First-principles data

Ag1 Au2 Nb1(11-20) surface (No. 160), 7.3 Å thick film / DFT-r2SCAN / density of states within about 0.2 eV of the Fermi level 0.469 states/eV per atom
Au5 Cu1 Sn4, (110) film, with a thickness of about 12 Å / vdW-DF2 (remark: doubtful) / density of states within about 0.2 eV of the Fermi level 0.355 states/eV per atom